Calculated properties

Si(100)-(2×1), with one Cl on each dimer atom, etch step (*Si)2(*SiCl)CCl + HCl(g) → (*Si)(*SiCl)CHCl + *SiCl (HCl breaking the C-Si back bond; C in place of the reacting Si atom), 1.18 nm² cell by r²SCAN+rVV10 → final-state length of the newly formed C–H bond 1.09 Å, final-state length of the newly formed Si–Cl bond 2.12 Å